Calculated properties

Er2 Ga3 Pt9 (Cmcm, orthorhombic) by r2SCAN => shear modulus μ 48 GPa, Young's modulus of elasticity 132 GPa
Cs4ZnSe3 (P-1) by r2SCAN+rVV10 => shear modulus μ 5 GPa, Young's modulus of elasticity 13 GPa
Cu4 Dy4 K2 S9 (C2/m, monoclinic) by r2SCAN => shear modulus μ 36 GPa, Young's modulus of elasticity 91 GPa
Al4 Ca4 Ce4 Ge3 O24 Si1 (R3, rhombohedral) by r2SCAN+U => shear modulus μ 108 GPa, Young's modulus of elasticity 276 GPa
Ir2 Ru3 V1 (P1, triclinic) by r2SCAN => shear modulus μ 198 GPa, Young's modulus of elasticity 497 GPa
Al1 Be1 Mn1 Mo2 Nb2 Si1 (Fmmm, orthorhombic) by r2SCAN => shear modulus μ 103 GPa, Young's modulus of elasticity 260 GPa
L10 MnPd by r2SCAN => shear modulus μ 74 GPa, Young's modulus of elasticity 188 GPa
C6 Hf1 Mo3 Ti2 (R3m, rhombohedral) by r2SCAN => shear modulus μ 215 GPa, Young's modulus of elasticity 523 GPa
Pt1 Zn3 (I4/mmm, tetragonal) by r2SCAN => shear modulus μ 53 GPa, Young's modulus of elasticity 143 GPa
Pr6Dy9H4O15F11 (Cm) by r2SCAN => shear modulus μ 65 GPa, Young's modulus of elasticity 169 GPa
Al6 Ni1 O12 Ti1 (R3c, rhombohedral) by r2SCAN => shear modulus μ 138 GPa, Young's modulus of elasticity 348 GPa
Cu4 La3 Si4 (Immm, orthorhombic) by r2SCAN => shear modulus μ 47 GPa, Young's modulus of elasticity 117 GPa
Co2 Cu2 Se1 Te5 (Pmmn, orthorhombic) by r2SCAN => shear modulus μ 29 GPa, Young's modulus of elasticity 76 GPa
Cs1 Sn1 Te2 (C2/m, monoclinic) by r2SCAN+rVV10 => shear modulus μ 5 GPa, Young's modulus of elasticity 13 GPa
NaLiRh5CuAu4In20 (Cm) by r2SCAN => shear modulus μ 30 GPa, Young's modulus of elasticity 81 GPa
Bi2 O12 P3 Rb3 (C2/c, monoclinic) by r2SCAN => shear modulus μ 27 GPa, Young's modulus of elasticity 69 GPa